DFT results

Q: What does PBEsol ΔSCF on r2SCAN+rVV10 geometries give for a surface Hf atom (bonded to 6 O, and to O of the adsorbate; 1.0 Å below the adsorbate-free surface's top heavy atom) beside the adsorbed product of the step O-Hf(C5H5)(NMe2)2* + H2O → O-Hf(C5H5)(NMe2)(OH)* + HNMe2 (earlier: HfCp(NMe2)3 binds at O-H and loses NMe2 as HNMe2) on hydroxylated m-HfO₂(001) slab with 7.6 bridge-bonded OH per nm² of surface (surface concentration Γ = 0.95 nm⁻²) (remark: its lab check passed, but had no case like this; its calibration, in a metal, may not carry over; the product may have lower forms; less sure for a transition metal in a compound)?
A: The core-level Hf 4f7/2 binding energy (from the vacuum level of the adsorbate-free surface, calibrated to one measured line) is 21.05 eV.